Computed values

crystal	symmetry	functional	result
Au4GaSn	C2/m	r2SCAN	interband contribution to ε$_2$ at 3 eV 11; interband contribution to ε$_2$ at 5 eV 4.8
palladium tin arsenide (Pd$_5$SnAs)	P4/mmm	r2SCAN	interband contribution to ε$_2$ at 0.5 eV 31; interband contribution to ε$_2$ at 0.75 eV 41; interband contribution to ε$_2$ at 1 eV 42; interband contribution to ε$_2$ at 1.25 eV 26; interband contribution to ε$_2$ at 1.5 eV 25; interband contribution to ε$_2$ at 2 eV 24